{"compound": "TiHfCN", "space_group": "R-3m", "system": "(11-20) surface, 4.7 Å film", "method": "MACE-MPA-0 (machine-learned potential)", "surface energy γ [J m⁻²]": 3.0}
{"compound": "LiF", "space_group": "Fm-3m", "system": "(001) surface, 10.0 Å film", "method": "PET-OMAD-S+D3(BJ) (machine-learned potential)", "surface energy γ [J m⁻²]": 0.7, "measured": "LiF (Fm-3m): surface energy 0.34 J/m² (single crystal)"}
{"compound": "MnP-type NiSi", "space_group": "Pnma", "system": "(001) surface, 11.0 Å film", "method": "DFT-PBE", "remark": "doubtful: it includes the strain energy of another functional's geometry", "surface energy γ [J m⁻²]": 1.9}
{"compound": "TiGe2O6", "space_group": "C2", "system": "(001)-oriented surface, 11.7 Å thin film", "method": "revTPSS", "remark": "doubtful: it includes the strain energy of another functional's geometry", "surface energy γ [J m⁻²]": 0.4}
{"compound": "MgZnO2 (magnesium zinc oxide)", "space_group": "R3m", "system": "(11-20)-oriented surface, 8.2 Å thin film", "method": "DFT-PBEsol", "remark": "doubtful: it includes the strain energy of another functional's geometry", "surface energy γ [J m⁻²]": 1.2}
{"compound": "HfNbCN", "space_group": "R3m", "system": "(11-20)-oriented surface, 7.9 Å thin film", "method": "DFT-PBEsol", "surface energy γ [J m⁻²]": 3.2}
{"compound": "TiPdSi2 (titanium palladium silicide)", "space_group": "Pmc2_1", "system": "(010)-oriented surface, 4.8 Å thin film", "method": "optB88-vdW", "remark": "doubtful: it includes the strain energy of another functional's geometry", "surface energy γ [J m⁻²]": 1.4}
{"compound": "C40 tantalum disilicide", "system": "(0001)-oriented surface, 4.4 Å thin film", "method": "DFT-PBEsol", "remark": "doubtful: it includes the strain energy of another functional's geometry", "surface energy γ [J m⁻²]": 2.5}
{"compound": "Hf2ZrC3 (hafnium zirconium carbide)", "space_group": "P-3m1", "system": "(10-10)-oriented surface, 11.3 Å thin film", "method": "DFT (r2SCAN)", "remark": "doubtful: it includes the strain energy of another functional's geometry", "surface energy γ [J m⁻²]": 4.2}
{"compound": "PdNiGe2 (palladium nickel germanide)", "space_group": "P2_1/m", "system": "(010)-oriented surface, 7.1 Å thin film", "method": "DFT-PBE", "surface energy γ [J m⁻²]": 1.2}
{"compound": "intermetallic RbFe2Bi2", "space_group": "I4/mmm", "system": "(101)-oriented surface, 3.5 Å thin film", "method": "DFT-PBEsol", "surface energy γ [J m⁻²]": 0.6}
{"compound": "Si3C2Ge", "space_group": "C222_1", "system": "(110)-oriented surface, 13.7 Å thin film", "method": "DFT (LDA)", "remark": "doubtful: it includes the strain energy of another functional's geometry", "surface energy γ [J m⁻²]": 1.6}
{"compound": "t-hafnium dioxide", "system": "(100)-oriented surface, 5.4 Å thin film", "method": "DFT-PBE", "remark": "doubtful: it includes the strain energy of another functional's geometry", "surface energy γ [J m⁻²]": 1.7}
{"compound": "GeSiO4", "space_group": "C2221", "system": "(110) surface, 10.0 Å film", "method": "DFT-PBE", "remark": "doubtful: it includes the strain energy of another functional's geometry", "surface energy γ [J m⁻²]": 1.1}
{"compound": "Cd3SSeTe", "space_group": "Imm2", "system": "(010)-oriented surface, 11.1 Å thin film", "method": "DFT-PBEsol", "remark": "doubtful: it includes the strain energy of another functional's geometry", "surface energy γ [J m⁻²]": 0.3}
{"compound": "SnGe2N4", "space_group": "P2_1/m", "system": "(010)-oriented surface, 4.8 Å thin film", "method": "DFT-PBEsol", "surface energy γ [J m⁻²]": 1.9}
{"compound": "NiIrGe (nickel iridium germanide)", "space_group": "P4/nmm", "system": "(001)-oriented surface, 12.2 Å thin film", "method": "DFT-PBE", "remark": "doubtful: it includes the strain energy of another functional's geometry", "surface energy γ [J m⁻²]": 1.5}
{"compound": "hafnium zirconate", "space_group": "I4_1/a", "system": "(110)-oriented surface, 7.1 Å thin film", "method": "SevenNet-l3i5+D3(BJ) (machine-learned potential)", "surface energy γ [J m⁻²]": 1.3}
{"compound": "GaBAs2", "space_group": "R3m", "system": "(11-20)-oriented surface, 5.5 Å thin film", "method": "SevenNet-0 (machine-learned potential)", "surface energy γ [J m⁻²]": 0.4}
{"compound": "Ga2AlSbAs2", "space_group": "Imm2", "system": "(100) surface, 6.2 Å film", "method": "RPBE", "remark": "doubtful: it includes the strain energy of another functional's geometry", "surface energy γ [J m⁻²]": 0.5}
{"compound": "MgO", "space_group": "Fm-3m", "system": "(001) surface, 17.0 Å film", "method": "MACE-MPA-0 (machine-learned potential)", "surface energy γ [J m⁻²]": 0.7, "measured": "surface energy 1.2 J/m² ((001) face, extrapolated to 0 K, cleavage or contact angle)"}
{"compound": "bismuth selenide iodide", "space_group": "Pnma", "system": "(010)-oriented surface, 6.3 Å thin film", "method": "DFT-PBEsol", "remark": "doubtful: it includes the strain energy of another functional's geometry", "surface energy γ [J m⁻²]": 0.4}
{"compound": "TiW4", "space_group": "C2/m", "system": "(100) surface, 19.2 Å film", "method": "EAM (force field)", "surface energy γ [J m⁻²]": 3.2}
{"compound": "NbMo2", "space_group": "P-3m1", "system": "(0001) surface, 14.0 Å film", "method": "SevenNet-0 (machine-learned potential)", "surface energy γ [J m⁻²]": 3.1}